Calculated properties

CsKB6H6 [F-43m] | PBE+D3(BJ) (remark: doubtful: it includes the strain energy of another functional's geometry) | enthalpy of mixing ΔH_mix from the Fm3̄m end members KB₃H₃ and CsB₃H₃: 10.81 meV atom⁻¹